Calculated properties

When Ga3P2Sb (I-4m2) ((110) plane strained biaxially by -3%) is calculated with PET-MAD-S 1.6+D3(BJ) (machine-learned potential), the volume per atom is 21.8 Å³/atom.